With DFT (PBEsol), we obtain for the band of the wag of GeH2 bonded to Ge (one mode per cell) at the reacting site after the step Ge2H6(g) → Ge2H5* + H* (at neighbouring atoms of two dimers in one row (bare Si and bare Si)) on clean Si(001)-2×1 (2.4 nm² cell) (remark: the product may have lower forms) a harmonic vibrational frequency of 476 cm^-1.